DFT results

| formula | case | functional | remark | core-level Zn 2p binding-energy shift (relative to its element's mean in the defect-free film) [eV] |
|---|---|---|---|---|
| a-In–Ga–Zn–O with cation ratio In:Ga:Zn = 2:1:1 | Zn atom (with a share of the trapped electrons; neighbours O at 1.96 and 1.98 Å; H at 2.00 Å; nearest metal Ga at 2.47 Å; 1.53 Å from the defect) at an O vacancy holding one H (charge -1; as H on metal; the missing O was bonded to 1 In, 1 Ga and 1 Zn; nearest metals Zn at 1.5 Å, Ga at 1.8 Å, In at 2.0 Å, Ga at 2.7 Å and Zn at 3.5 Å) | HSE06 ΔSCF on r2SCAN geometries | not checked against measurements; a learned potential made the glass; the structure isn't a minimum in HSE06; it may ionize in a larger cell; metals trap two of the electrons, and in HSE06 such forms are almost never as stable as charge +1; without the cell's charged background, about 0.2 eV higher per unit of positive charge | 0.32 |
| amorphous In-Ga-Zn oxide (In:Ga:Zn = 3:1:1) | Zn atom (neighbours O at 1.94, 1.98 and 2.08 Å; H at 1.61 Å; nearest metal Ga at 2.87 Å; 1.61 Å from the defect) at an O vacancy with one H 2.7 Å away (charge -1; as H on metal; the missing O was bonded to 2 In and 1 Ga; the metals nearest to the vacant site are In at 1.5 Å, Ga at 1.7 Å, In at 2.9 Å, Zn at 3.2 Å and In at 3.3 Å) | LAK ΔSCF on r2SCAN geometries | not checked against measurements; a learned potential made the glass; metals trap two of the electrons, and in HSE06 such forms are almost never as stable as charge +1; includes a lasting rearrangement of the glass; without the cell's charged background, about 0.2 eV higher per unit of positive charge | -0.27 |